At the LAK ΔSCF on r2SCAN geometries level, a Ga atom (with a share of the trapped electrons; neighbours O at 1.86, 1.91 and 2.00 Å; nearest metal In at 2.85 Å; 3.43 Å from the defect) at an O vacancy holding one H (charge -1; as H on metal; the missing O was bonded to 2 In and 2 Ga; nearest metals Ga at 1.8 Å, In at 2.3 Å, In at 2.6 Å, Ga at 3.4 Å and Ga at 3.5 Å) in amorphous In-Ga-O with In:Ga = 3:1 (remark: not checked against measurements; a learned potential made the glass; the structure isn't a minimum in HSE06; it may ionize in a larger cell; metals trap two of the electrons, and in HSE06 such forms are almost never as stable as charge +1; includes a lasting rearrangement of the glass; without the cell's charged background, about 0.2 eV higher per unit of positive charge) shows a gallium 2p core-level binding energy minus its mean value in the film without defects of -0.87 eV.
According to PBEsol ΔSCF on HSE06 geometries, a Ga atom (bonded to 4 O at 1.87 to 1.92 Å; 3.3 Å from the defect's centre; 0.5 Å into the amorphous InGaZnO4 from the interface) at a Ga vacancy with added 2 H (charge +1; 2.0 Å into the amorphous InGaZnO4 from the interface) in a stack of Al2O3 on InGaZnO4 (both amorphous) (remark: atoms' shifts narrowly missed their lab check; one small model of the interface; includes a wider rearrangement of the stack) has a gallium 2p binding energy minus its average over the interior of the amorphous InGaZnO4 lacking the defect of 0.37 eV, a ΔE_init(Ga 2p) relative to the mean binding energy inside defect-free a-InGaZnO4 of 0.24 eV and a core-hole screening part of the gallium 2p XPS peak shift from the mean position inside the defect-free amorphous InGaZnO4 layer of 0.13 eV.
According to PBEsol ΔSCF on HSE06 geometries, a Ga atom (bonded to 1 F at 1.78 Å and 3 N at 1.93 to 1.95 Å; bonded to the added F; 0.8 Å into the GaN from the interface at the Ga face (0001) of GaN) at a Ga dangling bond (backed by three N) with added F (charge 0; at the interface at the Ga face (0001) of GaN) in a stack of SiO2/GaN structure with polar interfaces (remark: atoms' shifts narrowly missed their lab check; one small model of the interface) has a Ga 2p core-level shift relative to the same atom in the defect-free structure of 0.39 eV, a Ga 2p binding-energy shift excluding final-state screening, vs. the same atom with no defect of 0.06 eV and a screening part of the defect-induced Ga 2p core-level shift (same atom, with vs. without the defect) of 0.33 eV.
According to LAK ΔSCF on r2SCAN geometries, a Ga atom (with a share of the trapped electrons; neighbours O at 1.86, 1.86 and 1.95 Å; nearest metal In at 2.59 Å; 3.9 Å from the defect) at interstitial H (charge -1; as a hydroxyl; nearest metals Ga at 2.5 Å, Zn at 2.5 Å, Ga at 2.5 Å, Ga at 2.5 Å and Ga at 2.7 Å) in amorphous In-Ga-Zn-O (In:Ga:Zn = 1:4:1) (remark: not checked against measurements; a learned potential made the glass; metals trap two of the electrons, and in HSE06 such forms are almost never as stable as charge +1; includes a lasting rearrangement of the glass; without the cell's charged background, about 0.2 eV higher per unit of positive charge) has a gallium 2p core-level binding energy minus its mean value in the film without defects of -0.29 eV.
At the LAK ΔSCF on r2SCAN geometries level, a Ga atom (with a share of the trapped electrons; neighbours O at 1.90, 1.94 and 1.95 Å; nearest metal Zn at 2.49 Å; 1.61 Å from the defect) at an O vacancy with one H 3.6 Å away (charge -1; as H on metal; the missing O was bonded to 3 In and 1 Ga; the metals nearest to the vacant site are Zn at 1.5 Å, Ga at 1.6 Å, In at 2.5 Å, Zn at 2.8 Å and Zn at 3.5 Å) in amorphous In-Ga-Zn oxide (In:Ga:Zn = 3:1:2) (remark: not checked against measurements; a learned potential made the glass; it may ionize in a larger cell; metals trap two of the electrons, and in HSE06 such forms are almost never as stable as charge +1; without the cell's charged background, about 0.2 eV higher per unit of positive charge) shows a gallium 2p core-level binding energy minus its mean value in the film without defects of -0.51 eV.
At the HSE06 ΔSCF on r2SCAN geometries level, a Ga atom (neighbours O at 1.82, 1.82 and 1.94 Å; H at 1.63 Å; nearest metal In at 3.10 Å; 1.63 Å from the defect) at an O vacancy holding one H (charge +1; as H on metal; the missing O was bonded to 1 In and 2 Ga; nearest metals Ga at 1.7 Å, Ga at 2.2 Å, In at 2.3 Å, In at 3.0 Å and Zn at 3.4 Å) in amorphous In-Ga-Zn-O (In:Ga:Zn = 2:1:1) (remark: not checked against measurements; a learned potential made the glass; without the cell's charged background, about 0.2 eV higher per unit of positive charge) shows a gallium 2p core-level binding energy minus its mean value in the film without defects of -0.05 eV.
At the LAK ΔSCF on r2SCAN geometries level, a Ga atom (neighbours O at 1.82, 1.89 and 1.90 Å; H at 1.56 Å; nearest metal Zn at 2.83 Å; 1.56 Å from the defect) at interstitial H (charge -1; as H on metal; nearest metals Ga at 1.6 Å, Ga at 2.4 Å, Zn at 3.0 Å, Zn at 3.2 Å and Zn at 3.3 Å) in amorphous Ga-Zn-O with Ga:Zn = 1:2 (remark: not checked against measurements; a learned potential made the glass; usually not the lowest form at this charge; includes a lasting rearrangement of the glass; without the cell's charged background, about 0.2 eV higher per unit of positive charge) shows a gallium 2p core-level binding energy minus its mean value in the film without defects of -0.20 eV.
According to LAK ΔSCF on r2SCAN geometries, a Ga atom (with a share of the trapped electrons; neighbours O at 1.82, 1.90 and 2.00 Å; nearest metal Zn at 2.39 Å; 1.39 Å from the defect) at an O vacancy (charge 0; the missing O was bonded to 2 Ga and 1 Zn; nearest metals Ga at 1.4 Å, Zn at 1.8 Å, Ga at 2.0 Å, Zn at 3.1 Å and Zn at 3.2 Å) in amorphous Ga-Zn-O with Ga:Zn = 1:1 (remark: not checked against measurements; a learned potential made the glass) has a gallium 2p core-level binding energy minus its mean value in the film without defects of -0.71 eV.